Simulation summary

scandium trialuminide [Pm-3m], unsupported (100) film with a thickness of 0.61 nm, made, 3-atomic-layer slab, Al termination on both surfaces, ordered O overlayer adsorbed on the upper one at a coverage of 6 atoms/nm²
functional: RPBE on rescaled r2SCAN geometries
remark: this method missed its lab check on elements' work functions
average work function of the top and bottom surfaces: 4.71 eV

amorphous La2O3/amorphous SiO2 heterostructure, O atom (bonded to 4 La at 2.31 to 2.61 Å; 6.1 Å into the amorphous La2O3 from the interface) in a stack
functional: HSE06 ΔSCF
remark: atoms' shifts narrowly missed their lab check; one small model of the interface
O 1s BE shift (reference: mean peak position inside the amorphous La2O3 film): 0.24 eV

clean (10-10)-oriented AlN surface, C atom (in CH3In; bonded to 3 H and In) of reacted InMe3 (split into CH3In (on N) and 2 × CH3 (on Al)), adsorption density 1.08 nm⁻²
functional: r2SCAN on r2SCAN+rVV10 geometries
remark: other products may be lower
ground-state q_Bader(C): -0.38 e
Bader charge on C in the core-hole state, including the charge of the hole: -1.21 e
Bader electrons gained by the adsorbate upon core-hole creation (overestimates the charge transfer): 0.32

hydroxylated (-111) surface of monoclinic HfO2 with 2.3 terminal OH/nm² and 2.3 bridging OH/nm², band of the O-H stretch of hydrogen-bonded OH bonded to two Hf (2 modes per cell) at the reacting site before the step O-H* + WF6 → O-WF5* + HF, cell area 1.3 nm²
functional: rev-vdW-DF2
remark: such values missed their lab check in r2SCAN+rVV10
intensity-weighted centroid of the harmonic frequencies: 2947 cm^-1

a-SiBCN containing 8 at.% H (Si28B24N54C8H10 cell), one Ne atom, lowest-energy site in one cell, centered 2.4 Å from the nearest atom of the pristine glass, shortest contact Ne–H 2.42 Å
functional: PBE0-D3(BJ) on r2SCAN+rVV10 geometries
remark: not checked against measurements; the glass is a bond-switching model
solution energy (relative to the free gas, negative if bound): -0.08 eV

Ga-Zn-O in the amorphous phase (Ga:Zn at. ratio 1:2), Zn atom (with a share of the trapped electrons; neighbours O at 1.99, 2.04 and 2.06 Å; nearest metal Ga at 2.57 Å; 1.63 Å from the defect) at an O vacancy (charge 0; the missing O was bonded to 1 Ga and 2 Zn; nearest metals Ga at 1.5 Å, Zn at 1.6 Å, Zn at 2.0 Å, Ga at 3.1 Å and Zn at 3.6 Å)
functional: HSE06 ΔSCF on r2SCAN geometries
remark: not checked against measurements; a learned potential made the glass
Zn 2p core-level shift (CLS) from the mean Zn binding energy in the pristine film: -0.02 eV

α-cristobalite SiO2(101) (4.9 single silanols/nm²), ordered monolayer of the silanetriol C6H7F9O3Si (O-H* + R-Si(OH)3 → O-Si(OH)2R* + H2O, R = 1H,1H,2H,2H-perfluorohexyl), packing density 2.45 molecules/nm², 1 per supercell
functional: optB88-vdW on rev-vdW-DF2 geometries
remark: this kind of calculation missed its lab check; such changes were mostly too negative; the silanes aren't cross-linked
ΔΦ (vacuum level shift, no band bending): 0.72 eV

amorphous Ta2O5 with 4.7 OH per 100 Å² of surface, reaction [C5H7O2]* + Ru(tmm)(CO)3 → [C5H7O2]Ru(tmm)(CO)2* + CO (Ru(tmm)(CO)3 = tricarbonyl(trimethylenemethane)ruthenium) at a full inhibitor layer of acetylacetone (enol) (bound by Hacac + OH* → C5H7O2* + H2O; 3.1 per nm²), 1.27 nm² surface unit cell, gas-phase pressure of 10 Pa
functional: transition-state theory on optB88-vdW//r2SCAN+rVV10
remark: not checked against measurements; an unconfirmed saddle; one patch of a glass that a learned potential made; the slab has a lower form; with estimated vibrations
log10 of the net rate per site in s⁻¹ at 150 °C, ignoring competing reactions: -16.6
log10 of the net rate per site in s⁻¹ at 250 °C, ignoring competing reactions: -13.6
log10 of the net rate per site in s⁻¹ at 350 °C, ignoring competing reactions: -11.5

bare Mo(110), reaction MoOCl4 → MoOCl3* + Cl* at a full inhibitor layer of (dimethylamino)trimethylsilane (bound by SiMe3(NMe2) → SiC5H14N* + ½ H2; 2.0 per nm²), less one molecule per cell,, 1.54 nm² cell, gas at 10 Pa
functional: transition-state theory on optB88-vdW//r2SCAN+rVV10
remark: not checked against measurements; an upper limit; with estimated vibrations
log10 of the net rate per site in s⁻¹ at 250 °C, ignoring competing reactions: 4.2
log10 of the net rate per site in s⁻¹ at 400 °C, ignoring competing reactions: 4.1
log10 of the net rate per site in s⁻¹ at 550 °C, ignoring competing reactions: 4.1

unsupported 6-cation-layer ZrO2 (110) slab cleaved from the tetragonal P42/nmc phase, 2 O removed from each face of the 26 Å² slab cell with 2 F added for each one, indexed using cell edges of 3.6, 3.6 and 5.2 Å
functional: r2SCAN on r2SCAN+rVV10 geometries
remark: not checked against measurements
parent-crystal ΔE vs. bulk monoclinic (P21/c): 79.8 meV per cation

amorphous In-Ga-Zn oxide (In:Ga:Zn = 2:3:1), O atom (bonded to 2 In and 1 Ga; 3.16 Å from the defect) at an O vacancy holding one H (charge -1; as H on metal; the missing O was bonded to 1 In and 2 Ga; nearest metals Ga at 2.0 Å, In at 2.1 Å, Ga at 2.2 Å, Ga at 2.6 Å and Ga at 3.4 Å)
functional: HSE06 on r2SCAN geometries
remark: such values missed their lab check; a learned potential made the glass; it may ionize in a larger cell; metals trap two of the electrons, and in HSE06 such forms are almost never as stable as charge +1
C_Q (e²qQ/h) of ¹⁷O: 4.94 MHz

fluorinated α-Al2O3(0001), with 10.2 F per nm², reaction Al* + 3 F* + NH3(g) → Al vacancy + AlF3(NH3)(g) at a top Al atom (originally bonded to 3 F and 3 O), in a rebuilt form of the surface, 1.37 nm² cell
functional: ωB97M-V//r2SCAN+rVV10
remark: not checked against measurements; the starting site has a lower form; the surface has many rebuilt forms, and lower ones may exist
ΔE_overall per atom removed: 2.78 eV